| crystal | symmetry | case | theory | cohesive energy [eV per atom] | observed |
|---|---|---|---|---|---|
| BaCuSeF | P4/nmm, no. 129 | - | r²SCAN | 4.58 | - |
| La5Si3 | I4/mcm | - | r2SCAN+rVV10 | 5.14 | - |
| NaCl-type sodium bromide | - | on the r2SCAN+rVV10 structure | diffusion Monte Carlo | 3.09 | cohesive energy = 138.6 kcal/mol |
| Pd2TiIn | Fm-3m | - | r2SCAN+rVV10 | 4.74 | - |
| KB3O5 | P21/c | - | r²SCAN | 6.29 | - |
| Gd(NO₃)(OH)₂ | P2₁, no. 4 | - | r²SCAN | 4.68 | - |
| chromous fluoride | P2₁/c, no. 14 | - | r²SCAN | 4.45 | cohesive energy = 4.75 eV per atom (heats of formation) |
| magnesium tetraboride | Pnma, no. 62 | - | r²SCAN | 5.47 | - |
| dilead trioxide | P2₁/c, no. 14 | - | r²SCAN | 3.93 | - |
| monoclinic Ga2S3 | Cc | - | r²SCAN | 3.72 | cohesive energy = 3.92 eV per atom (heats of formation) |
| sodium aluminum germanide NaAlGe | P4/nmm, no. 129 | - | r²SCAN | 3.11 | - |
| strontium copper oxide SrCu₂O₂ | I4₁/amd, no. 141 | - | r2SCAN+rVV10 | 4.73 | - |
| orthorhombic BaZn₂As₂ | - | - | r2SCAN+rVV10 | 3.19 | - |
| tellurium(IV) chloride | C2/c, no. 15 | - | r²SCAN | 2.21 | cohesive energy = 2.11 eV per atom (heats of formation) |
| Sr₂Si₅N₈ | Pmn2₁, no. 31 | - | r²SCAN | 5.74 | - |
| D022 titanium trialuminide | I4/mmm, no. 139 | on the r2SCAN structure | RPA | 3.97 | - |
| wurtzite cadmium monosulfide | P6₃mc, no. 186 | - | r²SCAN | 2.81 | cohesive energy = 2.85 eV per atom (Born-Haber cycle) |
| rock-salt CsF | Fm-3m | - | r²SCAN | 3.64 | cohesive energy = 164.5 kcal/mol |
| RuIn3 | P42/mnm | - | r²SCAN | 3.61 | - |
| trigonal antimony(III) iodide | - | on the r2SCAN+rVV10 structure | RPA | 1.90 | cohesive energy = 1.73 eV per atom (heats of formation) |
| rock-salt LaSb | Fm-3m | - | r²SCAN | 4.77 | cohesive energy = 913 kJ/mol, or 4.73 eV per atom (heats of formation) |
| Pd-Zr-Ga compound Pd₂ZrGa | Fm3̄m, no. 225 | - | r²SCAN | 4.92 | - |
| chalcopyrite cadmium silicon diarsenide | - | - | r²SCAN | 3.07 | - |
| cobalt(II) tantalate | P4₂/mnm, no. 136 | - | r²SCAN | 6.88 | - |
| rubidium copper vanadium sulfide Rb₂CuVS₄ | Fddd, no. 70 | - | r²SCAN | 3.94 | - |
| santarosaite (copper(II) metaborate) | - | - | r2SCAN+rVV10 | 6.15 | - |
| rock-salt barium monosulfide | - | on the r2SCAN+rVV10 structure | RPA | 4.70 | cohesive energy = 218 kcal/mol |
| tetragonal BaC2 | I4/mmm | - | r2SCAN+rVV10 | 5.96 | - |
| vacancy-ordered double perovskite cesium hexabromotellurate(IV) | - | - | r²SCAN | 2.54 | - |
| Fe7C3 | Pnma | - | r²SCAN | 5.36 | - |
| Tl6SI4 | P4/mnc | - | r2SCAN+rVV10 | 2.74 | - |
| scheelite-type calcium molybdenum oxide | I4₁/a, no. 88 | on the r2SCAN structure | RPA | 5.58 | - |